1. Ta3NbCr2N6 (Pm), no spin: PBE density of electronic states g(E) within roughly 0.4 eV on either side of the Fermi level 0.603 states/eV per atom, ΔE vs. ferromagnetic start 146.1 meV per Cr atom
2. CoAl (Pmm2, orthorhombic), -1.5% uniaxial strain along [001]: PBE volume 12.2 Å^3/atom
3. wurtzite GaSb (P63mc, hexagonal), -1% biaxial strain in the (10-10) plane: PET-OMat-S (machine-learned potential) volume 29.6 Å^3/atom
4. Cu6AlGe (Pmm2, orthorhombic), -1% biaxial strain in the (100) plane: SevenNet-l3i5 (machine-learned potential) volume 12.5 Å^3/atom